{"formula": "RhPt5", "sg": "P4/mmm", "xc": "r2SCAN", "logarithmic volume derivative of the magnetic moment": 4.83, "modulus of hydrostatic compression [GPa]": 261}
{"formula": "CaTi(SO4)3", "sg": "R3c", "xc": "r2SCAN", "modulus of rigidity [GPa]": 24.7, "Young's modulus [GPa]": 65.5, "transverse contraction ratio": 0.33, "calculated density [g/cc]": 2.52, "modulus of hydrostatic compression [GPa]": 60.2, "universal elastic anisotropy (A_U)": 5.8}
{"formula": "Ca2Cr2O7", "sg": "P-1", "xc": "r²SCAN+U", "K/G": 1.98, "longitudinal wave speed c_L [km s⁻¹]": 6.26, "transverse acoustic velocity [km s⁻¹]": 3.44, "average speed of sound [km s⁻¹]": 3.83, "T_Debye [K]": 487, "minimum lattice thermal conductivity κ_min [W/m·K]": 1.3}
{"formula": "PdSn4As2", "sg": "C2/m", "xc": "r²SCAN+rVV10", "Pd 4d projected DOS at the Fermi level (states/eV per Pd atom)": 0.13, "Sn 5s projected DOS at the Fermi level (states/eV per Sn atom)": 0.056, "Sn 5p projected DOS at the Fermi level (states/eV per Sn atom)": 0.26, "As 4s projected DOS at the Fermi level (states/eV per As atom)": 0.014, "As 4p projected DOS at the Fermi level (states/eV per As atom)": 0.093}
{"formula": "Ca2RhSnGe", "sg": "C2/m", "xc": "r2SCAN", "4d orbital population per Rh atom (occupied states)": 8.6, "centre of gravity of the occupied Rh 4d states with respect to the Fermi energy [eV]": -2.25, "5s orbital population per Sn atom (occupied states)": 1.5, "centre of gravity of the occupied Sn 5s states with respect to the Fermi energy [eV]": -7.54, "5p orbital population per Sn atom (occupied states)": 3.0, "centre of gravity of the occupied Sn 5p states with respect to the Fermi energy [eV]": -2.72}
{"formula": "Sc6Ru5Au", "sg": "Immm", "xc": "r2SCAN", "Drude plasma frequency [eV]": 5.58, "√⟨v_F²⟩ [×10⁵ m/s]": 6.21, "resistivity–mean free path product (ρλ) [×10⁻¹⁶ Ω m²]": 10.4, "minimum plasma frequency [eV]": 5.44, "largest principal plasma frequency [eV]": 5.81, "resistivity × MFP along the best axis [×10⁻¹⁶ Ω m²]": 9.73}
{"formula": "RbZrVF7", "sg": "Cmcm", "xc": "r²SCAN+U shifted to the HSE06 gap", "static refractive index n(0)": 1.54, "ion-clamped dielectric constant": 2.37, "index of refraction at 589 nm": 1.56, "zero-frequency electronic birefringence Δn(0)": 0.031, "birefringence at 589 nm": 0.047, "V-number": 25}
{"formula": "Ca5In2Sn", "sg": "I4/mcm", "xc": "r2SCAN", "spectral width of the hyperbolic regime [eV]": 0.00, "average interband dielectric loss factor ε″ over the 800–2500 nm band": 22}
{"formula": "Mg3NiRu2Sn3", "sg": "P-62m", "xc": "r2SCAN", "3d orbital population per Ni atom (occupied states)": 9.1, "centre of gravity of the occupied Ni 3d states with respect to the Fermi energy [eV]": -1.67, "4d orbital population per Ru atom (occupied states)": 7.8, "centre of gravity of the occupied Ru 4d states with respect to the Fermi energy [eV]": -1.90, "5s orbital population per Sn atom (occupied states)": 1.5, "centre of gravity of the occupied Sn 5s states with respect to the Fermi energy [eV]": -7.91}
{"formula": "CsTl2MoCl8", "sg": "P2/m", "xc": "r²SCAN+U+rVV10", "cell volume per atom [Å³ per atom]": 29}
{"formula": "Zr2Co6C", "sg": "Fm-3m", "xc": "r2SCAN", "average net Bader charge per Zr atom [e]": 1.58, "average net Bader charge per Co atom [e]": -0.34, "average net Bader charge per C atom [e]": -1.12}
{"formula": "SrCu2", "sg": "I41/amd", "xc": "r2SCAN", "C11 [GPa]": 76.4, "C12 [GPa]": 34.8, "C13 [GPa]": 40.5, "C33 [GPa]": 90.2, "C44 [GPa]": 24.7, "C66 [GPa]": 27.4}
{"formula": "Y4AlSiO8N", "sg": "P21/c", "xc": "r2SCAN", "m_e* (DOS) [mₑ]": 0.57, "conduction-band effective DOS at room temperature [per cm³]": 1.1e+19, "spacing of the two lowest CBs [eV]": 0.55, "valence-band hole effective mass [mₑ]": 4.5, "DOS effective mass m*_DOS (holes) [mₑ]": 9.5, "effective density of states at the valence band edge at room temperature [per cm³]": 7.3e+20}
{"formula": "Zr2GaSi", "sg": "Amm2", "xc": "r2SCAN", "Drude plasma frequency [eV]": 3.74, "√⟨v_F²⟩ [×10⁵ m/s]": 4.91, "resistivity–mean free path product (ρλ) [×10⁻¹⁶ Ω m²]": 17.8, "minimum plasma frequency [eV]": 2.87, "largest principal plasma frequency [eV]": 4.89, "resistivity × MFP along the best axis [×10⁻¹⁶ Ω m²]": 10.4}
{"formula": "Li3CuO3", "sg": "P42/mnm", "xc": "r²SCAN shifted to the HSE06 gap", "energy at which direct absorption first reaches 1 per micrometre [eV]": 3.17, "theoretical blueshift of the absorption onset from the bandgap [eV]": 0.24, "energy at which direct absorption first reaches 10 per micrometre [eV]": 3.29, "optical absorption coefficient for vertical transitions at a wavelength of 589 nm [per μm]": 0.00, "ideal solar cell efficiency for a 0.5 μm thick absorber with direct absorption only [%]": 2.9}
{"formula": "Hf3Fe8Ge", "sg": "R3m", "xc": "r2SCAN", "total DOS at the Fermi energy calculated with SOC [per eV per atom]": 0.41}